Calculated properties

ordered Hf0.25Zr0.75S2, two-dimensional crystal
functional: AM05
hole mass (harmonic mean over directions): 0.244 m_e